| compound | space group | system | experiment | theory | remark | result |
|---|---|---|---|---|---|---|
| orthorhombic SiS2 | Ibam | - | - | LDA | - | calculated width of the largest electronic gap close to E_F 2.323 eV; calculated gap between the highest occupied and lowest unoccupied levels 2.323 eV |
| Hf3TiS2Se6 | P3m1, No. 156 | - | - | PBE0 | - | calculated width of the largest electronic gap close to E_F 1.476 eV; calculated gap between the highest occupied and lowest unoccupied levels 1.476 eV |
| Hf2Ni4ZnAl(10-10) surface | P-3m1, No. 164 | film 3.5 angstroms in thickness | - | r2SCAN+rVV10 | - | calculated bandgap energy 0.00 eV |
| Sr2PdGa10 | I4/mmm, No. 139 | - | - | r2SCAN | - | V/N 20.0 Å^3/atom |
| HfCoAl(10-10) surface | P-62m, No. 189 | film 5.9 angstroms in thickness | - | PBEsol | - | E_vac − E_F 3.68 eV |
| TiNb3Ga2(100) surface | Cmmm, No. 65 | film 10.7 angstroms in thickness | - | r2SCAN | - | DOS within ~0.2 eV of E_F 0.810 states/eV per atom |
| Nb2CSe2 | P-3m1, No. 164 | two-dimensional structure, 1-layer | - | GAM | doubtful: it includes the strain energy of another functional's geometry | E_form -0.33 eV/atom |
| Mn3FeAl2B4 | Cm, No. 8 | - | - | SevenNet-l3i5 (machine-learned potential) | - | arithmetic mean of the Voigt and Reuss shear moduli 108.4 GPa; polycrystalline Young's modulus (Hill) 280.2 GPa; highest Γ-point phonon frequency of the simulation cell 799.0 cm-1; mixing enthalpy with respect to Cmmm Mn2AlB2 and Cmmm Fe2AlB2 0.232 meV/atom; Poisson's ratio from the Hill-averaged bulk and shear moduli 0.293; polycrystalline longitudinal sound velocity 7.974 km s⁻¹ |
| PtRh3Ni2Al6 | I4mm | - | - | PBEsol | - | V/N 12.9 Å^3/atom |
| Zr3FeSi3 | C2/m | Ga substituting for Si (next to 3 Fe), 1 in 18 | - | PBEsol | - | lattice parameter a 9.857 Å; b-axis length 3.840 Å; cell length c 12.82 Å; mean dopant-site bond length (CN = 3) 2.342 Å; ΔV/V (per-atom volumes) 0.443 % |
| Zr2Cu2Ga3 | P21/m | neutral Ga-on-Zr antisite (9-fold site), 28-atom cell | - | PBEsol | - | DOS within ~0.4 eV of E_F 0.400 states/eV per atom |
| Hf3Co8Cu | R3m, No. 160 | neutral Co vacancy (site 4 of 4), 36-atom cell, chemical potentials of the pure elements | - | PBEsol | - | formation energy 1.79 eV |
| CuAlSeTe | Cc, No. 9 | S at the Te position, 1 in every 10 substituted | - | r2SCAN+D4+SOC | doubtful: it includes the strain energy of another functional's geometry | ΔE_sub -1.05 eV |
| CuBiSF2 | Cmcm | (100) surface, 7.7 Å film | - | HSEsol | - | calculated smallest valence-to-conduction band gap at the same k-point 3.399 eV |
| Ti2Pt2S3Se5 | Pm, No. 6 | - | - | rev-vdW-DF2 | - | DOS within ~0.4 eV of E_F 0.262 states/eV per atom |
| HfCuZn | P31m, No. 157 | Cd at the Cu position (next to 6 Hf and 3 Zn), 1 in every 9 substituted | - | AM05 | - | DOS within ~0.4 eV of E_F 0.611 states/eV per atom |
| Zr2SSe3 | Pmn21 | sheet, 1 layer | - | r2SCAN+D3(BJ) | - | cleavage energy E_cl 0.32 J/m^2 |
| UIr3 | Pm-3m | (111) surface, 11.6 Å film | bulk UIr3 (AuCu3 type, Pm-3m): band gap 0 eV (a metal, no gap) | MVS | - | calculated bandgap energy 0.00 eV |
| Cu3Al | P3m1, No. 156 | - | - | r2SCAN | - | lattice parameter a 2.646 Å; cell length c 16.29 Å |
| Ag2In3(100) surface | C2/m, No. 12 | film 13.5 angstroms in thickness | - | HSE06 | - | E_vac − E_F 4.01 eV |
| Ba2MgP2 | Cmc21, No. 36 | neutral P vacancy (8-fold site), supercell of 30 atoms | - | PBEsol | doubtful | net spin magnetization integrated over the cell 0.499 μB; maximum site-projected spin moment 0.030 μB |
| Na2TiF6 | P-31m, No. 162 | O at the F position, 1 in every 18 substituted | - | HSE06 | - | lattice parameter a 5.424 Å; cell length c 4.663 Å; avg. dopant–NN distance 1.939 Å; ΔV/V (per-atom volumes) 0.813 % |
| CrFe2Ni9 | P4/mmm, No. 123 | neutral Ni vacancy (site 3 of 4), 48-atom cell, chemical potentials of the pure elements | - | PET-OMat-S (machine-learned potential) | - | formation energy 1.74 eV |
| Ca3Cu7Ga2 | C2/m, No. 12 | neutral Ca vacancy (20-fold site), supercell of 36 atoms | - | HSE06 | - | DOS within ~0.4 eV of E_F 0.368 states/eV per atom |